Calculations on W2NiAl3 (space group R-3m) with PET-OMat-S (machine-learned potential) yield a volume of 14.0 Å^3/atom.